- α-NaCoO2: revPBE mean electron mass 1.19 electron masses
- A15 Nb3Si (Pm-3n): r²SCAN density of states within about 0.2 eV of the Fermi level 1.263 states/eV per atom
- intermetallic CoCu2Al (Immm, #71), (001) biaxial strain, ε = +1.5%: PBEsol calculated band gap 0.0 eV
- WMo2NbTe8 (Pm): rev-vdW-DF2 density of states within about 0.4 eV of the Fermi level 0.388 states/eV per atom
- CsCl-type LiAu, under +3% shear between [001] and [110]: AM05 density of states within about 0.2 eV of the Fermi level 0.251 states/eV per atom, energy relative to the unstrained cell 2.198 meV/atom, shear stress 1.521 GPa
- niobium cadmium antimonide Nb2Cd3Sb4 (P-43m, #215): PBEsol volume 28 Å³ per atom
- Ti3Ni3Al2 (Pm), +1% uniaxial strain along [001]: MEAM (force field) energy relative to the unstrained cell 0.775 meV/atom, uniaxial stress, positive in tension 1.766 GPa
- SrBrI (P3m1, #156): optB88-vdW volume 41 Å³ per atom
- tungsten iron boride WFe2B3 (Cmcm, #63): PBE energy of formation -0.3 eV per atom
- intermetallic HgTiPt2 (Fm-3m, #225): PBE volume 17 Å³ per atom
- Pb2GaSbO6 (P4/mmm, #123), (100) biaxial strain, ε = -1%: PBE energy relative to the unstrained cell 2.518 meV/atom, mean in-plane stress, positive in tension -2.885 GPa
- WSiGe (P3212): r²SCAN (remark: without LO-TO splitting) top optical phonon 361 cm⁻¹